{"compound": "MgYCuP2", "space_group": "P3m1", "system": "(11-20) surface, 16.0 Å film", "method": "r2SCAN+D3(BJ)", "IP [eV]": 3.88}
{"compound": "V6CuP", "space_group": "No. 143", "method": "GGA-PBEsol", "density of states within about 0.4 eV of the Fermi energy [states/eV per atom]": 1.128}